At the r2SCAN+rVV10 level, Ag₂In₂Te₃S (0 0 1) [C2, no. 5] shows a surface energy per unit area of 0.4 J m-2.

At the HSE level, magnesium zinc nickel oxide (MgZnNi₃O₈) [R3̄m, no. 166] shows a formation energy per atom of -1.2 eV/atom.

According to r2SCAN+D4, GaGeSe [R-3m] has a calculated Kane parameter E_p for the transition across the lowest direct bandgap of 2.60 eV.

According to HSE, yttrium copper tin selenide (YCuSnSe₃) [R3m, no. 160] has a calculated E_g^dir of 1.15 eV.

According to r²SCAN, Lu3Al2B3O12 [Ia-3d] has a pressure coefficient of the mean refractive index of 0.10 10⁻³ per GPa, a stress-optical constant C_max of 1.47 per TPa, a maximum acousto-optic figure of merit M_2 for longitudinal waves of 0.08 10⁻¹⁵ s³/kg and a largest Brillouin scattering figure of merit n⁷p²/ρv of 6.1 10⁻⁹ m² s/kg.

At the r²SCAN level, lanthanum gold oxide (LaAuO₃) [Pbcm, no. 57] shows a formation energy per atom of -2.1 eV/atom.

At the r2SCAN+U level, Cu₂Be₅SiO₈ [P2/m, no. 10] shows a magnetization M of 0.0 Bohr magnetons per atom.

At the r2SCAN+rVV10 level, Pb₇Sb₂F₂₀ [C2/m, no. 12] shows a theoretical density of 7.33 g/cm3, an energy relative to competing phases of 23 meV/atom and a cohesive energy (E_coh) of 4.11 eV/atom.

At the r²SCAN level, ZnAl₂O₄ spinel [Fd3̄m, no. 227] shows a magnetization M of 0.0 Bohr magnetons per atom.

At the GGA-PBEsol level, potassium molybdenum rhenium oxide (K₂Mo₃ReO₁₂) [R3̄m, no. 166] shows a phonon-limited resistivity along the most conductive direction at 300 K of 8.97 micro-ohm cm, a resistivity anisotropy ρ_max/ρ_min of 3.25, a ρ_ph(77 K) from Ziman's resistivity formula of 0.64 micro-ohm cm, a temperature coefficient of the phonon-limited resistivity at 300 K of 0.525 % per K, an electron momentum relaxation time at 300 K (Drude model) of 28.6 fs and a plasma frequency (PBEsol) of 3.83 eV.

At the r²SCAN level, the (100) surface of Cs6TlMnO6 [P21/m] shows a surface energy per unit area of 0.2 J m-2.

At the r2SCAN+U level, ilmenite CoMnO₃ shows a formation energy per atom of -1.7 eV/atom.

According to r²SCAN, the (116) surface of ZrCuAl4 [I4/mmm] has a work function of 4.5 eV.

At the r²SCAN level, Ag₂ZnSiTe₄ [I4̄, no. 82] (temperature: 300) shows a κ_ph ∥ c (300 K, BTE, r2SCAN) of 1.22 W/m-K.

According to HSE, B3 BeSe has a calculated band gap E_g of 3.5 eV. When it is measured, the band gap is 4.0 eV.

At the GW (G0W0 from r2SCAN) level, beryllium aluminum carbide (BeAl₂C₂) [P4̄m2, no. 115] shows a calculated band gap E_g of 2.3 eV.

According to r²SCAN, ordered CdSe₀.₅S₀.₅ [P3m1, no. 156] has a modulus of elasticity in shear of 16 GPa and an elastic modulus (E) of 43 GPa.

According to r2SCAN+U, the (110) surface of NiSiO3 [C2/c] has an ionization potential of 7.3 eV.

According to phonons alone in r2SCAN, at 300 K, Pd2Ag2Zn [I4/mmm] (spin-orbit: if heavy) has a resistivity due to phonon scattering at 300 K, calculated with the r2SCAN functional and any correction for spin-orbit interaction of 2.70 micro-ohm cm and a r2SCAN electron mean free path at 300 K, including any spin-orbit correction of 45.3 nm.

According to r2SCAN+U, zircon-type LuVO₄ [I4₁/amd, no. 141] has a magnetization M of 0.0 Bohr magnetons per atom.

According to r²SCAN, intermetallic FeGa₂Al [P4₂/mnm, no. 136] has a bulk modulus K of 104 GPa.

At the r2SCAN+rVV10 level, LuSbTe₃ [R3̄m, no. 166] shows a formation energy per atom of -0.8 eV/atom.

According to r²SCAN, aluminum oxide (Al₂O₃) [Cmc2₁, no. 36] has a bulk modulus K of 93 GPa. Experiment gives Al2O3 (R-3c) a bulk modulus of 250 GPa (ceramic, hot-pressed, density 3.92 g/cm3, ultrasonic velocity).

According to r²SCAN, KBa₃Ti₂Ta₂O₁₂ [P4̄m2, no. 115] has a bulk modulus K of 183 GPa.